Calculated properties

When a freestanding ZrO2 membrane with (201) faces and 5 cation layers, derived from the antipolar orthorhombic Pbca polymorph (indexed on a 10.1 × 5.3 × 5.1 Å cell, bare) is calculated with r2SCAN+rVV10 (remark: not checked against measurements; it may have no barrier to the lower form; only metastable), the surface energy (mean of both faces) is 1.78 J/m², the excess energy over the monoclinic bulk crystal (space group P21/c) is 857.4 meV per cation, the ΔE above the lowest-energy configuration found for the same film is 14 meV per cation and the vacuum-level difference ΔE_vac between the two sides (absolute value) is 0.28 eV. When an unsupported (001) thin film of brookite-phase TiO2 with 6 cation layers (indexed on a 9.2 × 5.4 × 5.1 Å cell, in-plane lattice relaxed, with areas as cut, bare) is calculated with PBEsol on r2SCAN+rVV10 geometries (remark: not checked against measurements), the surface energy (mean of both faces) is 1.02 J/m² and the vacuum-level difference ΔE_vac between the two sides (absolute value) is 0.00 eV. When a freestanding (101)-oriented tetragonal Hf0.5Zr0.5O2 (P42/nmc) thin film with a thickness of 5 cation layers (indexed on a 3.6 × 3.6 × 5.2 Å cell, Hf and Zr in alternate planes, at +1.5% biaxial strain, bare) is calculated with r2SCAN on r2SCAN+rVV10 geometries (remark: not checked against measurements; it may have no barrier to the lower form; only metastable), the surface energy (mean of both faces, relative to the equally strained crystal) is 1.34 J/m², the energy with respect to strain-free monoclinic bulk (P21/c) is 507.4 meV per cation and the vacuum level on the side the polarization points toward minus that on the opposite side is -0.07 eV. When a freestanding (112)-oriented tetragonal HfO2 (P42/nmc) thin film with a thickness of 8 cation layers (indexed on a 3.6 × 3.6 × 5.2 Å cell, with 3 HCl taken up on each face per 36 Å² cell) is calculated with one-shot HSE06 on r2SCAN+rVV10 orbitals and geometries (remark: not checked against measurements; it may have no barrier to the lower form; only metastable), the surface energy (mean of both faces, relative to the crystal and free HCl at 0 K) is -0.09 J/m², the ΔE vs. bulk m-phase (P21/c) and free HCl at 0 K is 129.6 meV per cation and the total-energy change on adsorption per HCl added to the pristine slab (negative if stabilizing) is -1.350 eV. When a (10-11) slab of Pd2Si (P-62m) (outer planes as cut: Si/Pd/Pd/Pd at depths of 0.0/0.2/0.7/1.0 Å) is calculated with r2SCAN+rVV10//rev-vdW-DF2 (remark: not checked against measurements), the surface energy (at mid-range chemical potentials) is 2.00 J/m². When the (110) surface of Al3Sc (Pm-3m) (outer planes as cut: AlSc/Al2/AlSc/Al2 at depths of 0.0/1.4/2.9/4.3 Å) is calculated with r2SCAN+rVV10//rev-vdW-DF2 (remark: not checked against measurements), the surface energy (at mid-range chemical potentials) is 1.85 J/m². We ran r2SCAN+rVV10 on the 7-cation-layer CeO2(110) slab (fluorite, Fm-3m) in vacuum (bare) (remark: not checked against measurements) and found that its surface energy (mean of both faces) is 1.44 J/m², its energy relative to the bulk cubic (fluorite, Fm-3m) phase is 534.4 meV per cation and its vacuum-level difference ΔE_vac between the two sides (absolute value) is 0.00 eV. When a (112) slab of NiSi2 (fluorite structure, unreconstructed, terrace ending in a whole Si-Ni-Si layer, vicinal to (111), third lowest-energy edge termination in PBEsol at midway chemical potentials, whose least coordinated atom is Ni with 4 neighbours, with 1 fewer Si atom per period than the crystal and its terraces would have) is calculated with DFT-PBEsol (remark: not checked against measurements), the surface energy (chemical potentials midway between the pure elements' limits) is 1.62 J/m². When a (103) slab of WSi2 (I4/mmm) (axes: 3.2 × 3.2 × 7.9 Å) is calculated with rev-vdW-DF2 (remark: not checked against measurements), the surface energy is 2.58 J/m². When a (211) slab of AlMo3 (Pm-3n) (outer planes as cut: Mo2/Mo2/Al2Mo2/Mo2 at depths of 0.0/1.0/1.5/2.0 Å) is calculated with optB88-vdW//rev-vdW-DF2 (remark: not checked against measurements), the surface energy (at mid-range chemical potentials) is 3.29 J/m². When a (111) slab of TiSi (Pnma) (outer planes as cut: Si/Ti/Si/Si at depths of 0.0/0.1/0.8/1.1 Å, axes: 6.5 × 3.6 × 5.0 Å) is calculated with optB88-vdW//rev-vdW-DF2 (remark: not checked against measurements), the surface energy (at mid-range chemical potentials) is 2.25 J/m². When a freestanding GaN thin film with (0001) orientation and 4 cation layers derived from the wurtzite structure (P63mc) (2×2 cell, with 1 × (N³⁻ added on the positive face and N³⁻ taken off on the negative face) per 35 Å² cell) is calculated with PBEsol on r2SCAN+rVV10 geometries (remark: not checked against measurements; unsure, as the film's gap is nearly or fully closed in r2SCAN+rVV10), the surface energy (mean of both faces) is 2.63 J/m², the total energy with respect to the bulk wurtzite structure (space group P63mc) is 721.6 meV per cation and the vacuum level on the side the polarization points toward minus that on the opposite side is -0.73 eV.